Calculated properties

crystal	symmetry	case	method	surface energy σ [J/m^2]
TiCu2	Cmcm, orthorhombic	(001)-oriented surface, 8.7 Å thick film	PET-OMAD-S (machine-learned potential)	1.70